Simulation summary

With DFT-r2SCAN, we obtain for intermetallic SrLaIn₂ [P2₁/m] a mean Bader basin volume (Sr) of 23.8 Å³, a mean Bader basin volume (La) of 28.5 Å³ and a mean Bader basin volume (In) of 43.3 Å³.